First-principles data

Q: What does HSE06 hybrid DFT give for NiZn4Zr5 in No. 123?
A: The DOS near EF (about ±0.2 eV) is 0.616 states/eV per atom.

Task: estimate the optB86b-vdW+U result for substitutional tin on the arsenic site (site 2 of 2) in As4Ni4Ti3 in No. 121 (1/12 substitution) (remark: doubtful: the moment doesn't fit the electron count, so bands are partly filled on this k-mesh).
Answer: net spin magnetisation per cell 0.630 μB and highest spin magnetic moment among all atomic sites 0.067 μB